Calculated properties

* otherwise Cl-terminated Si(001)-(2×1), reaction C2H4(g) → C2H4* (addition to dangling bonds; one C atom bonds to each site) at the two atoms of one dimer (bare Si and bare Si), 2.36 nm² surface cell: rev-vdW-DF2//r²SCAN+rVV10 (remark: not checked against measurements) adsorption energy prior to reaction (negative values indicate binding) -0.96 eV, ΔE from reactants at infinite separation to product -2.39 eV
* α-cristobalite SiO2(101) with 4.9 Q3 silanols (single Si-OH) per nm², reaction O-HfCl3* + H2Se → O-HfCl2(SeH)* + HCl (co-reactant's ligand exchange; following O-H* + HfCl4 → O-HfCl3* + HCl; the grafted Hf is bonded to one O and one OH of the surface), surface cell area 1.63 nm²: HSE06-D3(BJ)//r²SCAN+rVV10 (remark: not checked against measurements) adsorption energy prior to reaction, negative for binding -0.51 eV, energy of reaction between isolated reactants and isolated products 0.54 eV, E(separated products, best site found) − E(separated reactants) 0.45 eV, energy of the adsorbed products relative to the separated reactants, before desorption 0.18 eV, desorption energy E_des (gaseous product) 0.36 eV
* adsorbate-free Ge(001)-(2×1) strained biaxially by −3.0% in the surface plane, reaction BH3(g) → BH2* + H* (dissociative adsorption) at the two atoms of one dimer (bare Ge and bare Ge), surface cell area 2.41 nm²: rev-vdW-DF2//r²SCAN+rVV10 (remark: not checked against measurements) adsorption energy prior to reaction, negative for binding -1.16 eV
* clean (-111) facet of m-ZrO2, etch step CCl4(g) → CCl3 (near the surface, with no covalent bond to it) + Cl (on 1 Zr), where the CCl3 is held as a cation (CCl4 breaking its C-Cl bond), surface unit cell of 1.33 nm²: r²SCAN+rVV10 (remark: not checked against measurements) pre-reaction adsorption energy, negative for a bound state -0.81 eV, reaction energy ΔEr from the isolated reactants to the product 0.13 eV
* β-Si3N4(0001) bearing 6.0 NH2 groups and 6.0 NH groups per nm², reaction N-H* + SiMe3(NEt2) → N-SiMe3* + HNEt2 (first ligand exchange), surface cell area 1.50 nm²: rev-vdW-DF2//r²SCAN+rVV10 (remark: not checked against measurements) adsorption energy prior to reaction, negative for binding -0.54 eV, energy of reaction between isolated reactants and isolated products -0.37 eV
* Si0.5Ge0.5(100)-(2×1), with one Cl on each dimer atom, etch step (*Ge)2SiCl2 + HCl(g) → (*Ge)SiCl3 + *GeH (HCl breaking the Si-Ge back bond; once the site has reacted with 1 Cl2), at the Si that starts bonded to Cl at 2.03, Cl at 2.09, Ge at 2.37 and Ge at 2.43 Å, whose 2.37 Å bond breaks, 1.22 nm² cell: r²SCAN+rVV10 (remark: not checked against measurements; includes the strain of a crowded layer; one random arrangement of the alloy) pre-reaction adsorption energy (negative = favorable) -0.20 eV, reaction energy from separated reactants to product at the most favorable site found -1.05 eV
* H-covered 4H-SiC(0001), reaction CH3(g) + H* → CH4(g) (abstraction by a radical) at a surface Si atom, surface cell area 0.98 nm²: rev-vdW-DF2//r²SCAN+rVV10 (remark: not checked against measurements) adsorption energy prior to reaction, negative for binding -0.10 eV, energy of reaction between isolated reactants and isolated products -0.89 eV, energy of the adsorbed products relative to the separated reactants, before desorption -1.00 eV, desorption energy E_des (gaseous product) 0.10 eV
* hydroxylated monoclinic HfO2(001), with 7.6 bridging OH per nm², reaction O-H* + InMe3 → O-InMe2* + CH4 (first ligand exchange), 1.06 nm² surface cell: HSE06-D3(BJ)//r²SCAN+rVV10 (remark: not checked against measurements) adsorption energy prior to reaction (negative values indicate binding) -1.28 eV, E(separated products) − E(separated reactants) -2.15 eV, reaction energy ΔEr before product desorption, referenced to the separated reactants -2.43 eV, desorption energy of the gaseous byproduct 0.27 eV
* bare anatase TiO2 (101) slab, etch step CHF3(g) → CHF2 (on 1 O and 1 Ti) + F (on 1 Ti) (CHF3 breaking its C-F bond), surface unit cell of 1.16 nm²: r²SCAN+rVV10 (remark: not checked against measurements) pre-reaction adsorption energy, negative for a bound state -0.52 eV, reaction energy ΔEr from the isolated reactants to the product -1.32 eV
* hydroxylated bixbyite In2O3(111) (3.4 bridging OH nm⁻²), reaction O-H* + MoO2Cl2 → O-MoO2Cl* + HCl (first ligand exchange), surface cell area 1.78 nm²: RPBE//r²SCAN+rVV10 (remark: not checked against measurements; a more strongly bound state lies off this path) adsorption energy prior to reaction, negative for binding -0.47 eV